DFT results

Compound & Space group & Case & Method & DOS near E_F (about ±0.2 eV) [states/eV per atom] \\
\hline
Th2Ag & I4/mcm, no. 140 & on the lattice of Th2In & r²SCAN & 1.340 \\